DFT results

Calculations on Al2Te2Se (space group I41md) with HSE06 yield a theoretical electronic band gap of 2.40 eV. With HSEsol, we obtain for U2MoWN8 (space group I4/mmm, tetragonal) a theoretical electronic band gap of 0.00 eV.